| compound | space group | expt. | method | result |
|---|---|---|---|---|
| Ti4PbC2Se | P-6m2 | - | r2SCAN+SOC | density of states within about 0.2 eV of the Fermi energy 0.451 states/eV per atom |
| CsCl-type NpAs | Pm-3m | NpAs (NaCl type, Fm-3m): ordered moment 2.5 μB (for Np) | HSE06 hybrid DFT | density of states within about 0.2 eV of the Fermi energy 0.628 states/eV per atom; spin polarization ratio near the Fermi energy 93.32 %; maximum spin magnetic moment on a single atom 3.810 μB |